Computed values

Task: estimate the GGA-PBEsol result for orthorhombic Sn₂ZnBa [Cmcm, no. 63].
Answer: formation energy -0.52 eV per atom

Task: estimate the PET-OMAD-S (machine-learned potential) result for tetragonal ordered W₀.₅Mo₀.₅Ge₂ [P4/mmm, no. 123].
Answer: formation energy -0.14 eV per atom

Q: What does WC give for monoclinic Ga₄InPN₃Sb [Cm, no. 8] (remark: doubtful: it includes the strain energy of another functional's geometry)?
A: The formation energy is -0.24 eV per atom.

Q: What does LAK give for Rb2PdI6 [I4/m] (remark: doubtful: it includes the strain energy of another functional's geometry)?
A: The formation energy is -1.06 eV per atom.

Task: estimate the HSE result for trigonal Pt₂RuSc₃ [P-3m1, no. 164] (remark: doubtful: it includes the strain energy of another functional's geometry).
Answer: formation energy -1.20 eV per atom

Task: estimate the r²SCAN result for hexagonal stannic oxide [P6₃22, no. 182].
Answer: formation energy -1.40 eV per atom
In experiments on SnO2 (cassiterite, P42/mnm), the formation enthalpy is -1.9956 eV/atom (298 K).

Q: What does HSE give for Ba3SrO4 [Cmmm]?
A: The formation energy is -2.59 eV per atom.

Task: estimate the BLYP result for rhombohedral In₈YLa₂Ca [R3m, no. 160] (remark: doubtful: it includes the strain energy of another functional's geometry).
Answer: formation energy -0.28 eV per atom

Task: estimate the r²SCAN result for monoclinic Zn₃PtPd₃Sc₂ [Cm, no. 8].
Answer: formation energy -0.79 eV per atom

Task: estimate the GGA-PBEsol result for monoclinic NiCoW₂ [C2/m, no. 12].
Answer: formation energy 0.26 eV per atom

Q: What does BEEF-vdW give for tetragonal Pd₂PtHf [I4/mmm, no. 139] (remark: doubtful: it includes the strain energy of another functional's geometry)?
A: The formation energy is -0.84 eV per atom.

Q: What does GGA-PBEsol give for orthorhombic Bi₃Sr₈SbO₂ [Amm2, no. 38]?
A: The formation energy is -1.56 eV per atom.

Q: What does PBEsol+D3(BJ) give for RbGaBiH [P3m1] (remark: doubtful: it includes the strain energy of another functional's geometry)?
A: The formation energy is -0.25 eV per atom.

Task: estimate the OFR2 result for tetragonal Sc₄Mg₅ [I4/mmm, no. 139] (remark: doubtful: it includes the strain energy of another functional's geometry).
Answer: formation energy -0.03 eV per atom

Task: estimate the SOGGA result for orthorhombic ordered CaPdAs₀.₇₅P₀.₂₅ [Fmm2, no. 42] (remark: doubtful: it includes the strain energy of another functional's geometry).
Answer: formation energy -0.94 eV per atom

Task: estimate the DFT-LDA result for tetragonal ordered In₀.₅Ga₀.₅As [I-42m, no. 121] (remark: doubtful: it includes the strain energy of another functional's geometry).
Answer: formation energy -0.24 eV per atom

Task: estimate the r2SCAN+rVV10 result for trigonal NiIr₂Ru₃ [P3m1, no. 156] (remark: doubtful: it includes the strain energy of another functional's geometry).
Answer: formation energy 0.05 eV per atom

Task: estimate the r²SCAN result for monoclinic RuTa₅ [C2/m, no. 12].
Answer: formation energy -0.22 eV per atom

Task: estimate the r²SCAN result for orthorhombic ordered ZrFe₄Si₀.₅Ge₁.₅ [Amm2, no. 38] (remark: doubtful).
Answer: formation energy -0.28 eV per atom

Task: estimate the PET-MAD-S 1.6+D3(BJ) (machine-learned potential) result for SrAgTeF [P4/nmm].
Answer: formation energy -2.20 eV per atom

Q: What does r²SCAN give for Ag2HgSiSeTe3 [Cm]?
A: The formation energy is -0.18 eV per atom.

Task: estimate the vdW-DF result for rhombohedral Hf₄TeSe₃H₄I₄ [R3m, no. 160] (remark: doubtful: it includes the strain energy of another functional's geometry).
Answer: formation energy -0.97 eV per atom

Q: What does GGA-PBEsol give for monoclinic ordered Ga₀.₂₅Al₀.₇₅As₀.₅Sb₀.₅ [Pm, no. 6]?
A: The formation energy is -0.24 eV per atom.

Q: What does HSE give for trigonal ZnAuLaAs₂ [P3m1, no. 156] (remark: doubtful: it includes the strain energy of another functional's geometry)?
A: The formation energy is -0.83 eV per atom.

Q: What does MACE-MPA-0 (machine-learned potential) give for tetragonal Zn₂CdO₃ [I4/mmm, no. 139]?
A: The formation energy is -1.27 eV per atom.

Q: What does rev-vdW-DF2 give for monoclinic ordered MoTe₁.₂₅S₀.₇₅ [Cm, no. 8]?
A: The formation energy is -0.52 eV per atom.

Q: What does r²SCAN give for CdZnPbGeAs4 [I-4]?
A: The formation energy is -0.12 eV per atom.

Task: estimate the HSE result for orthorhombic Ga₂Mg₅Ba [Immm, no. 71] (remark: doubtful: it includes the strain energy of another functional's geometry).
Answer: formation energy -0.25 eV per atom

Task: estimate the GGA-PBEsol result for Hf3Cu4SiGe [P-6].
Answer: formation energy -0.51 eV per atom

Q: What does r²SCAN give for cubic Co₁₆RuFe₃Zr₄ [P-43m, no. 215]?
A: The formation energy is -0.18 eV per atom.

Q: What does GGA-PBEsol give for Ru2CoNi3 [P3m1]?
A: The formation energy is 0.12 eV per atom.

Task: estimate the r²SCAN result for Sc2Ta3C4 [C2/m].
Answer: formation energy -0.85 eV per atom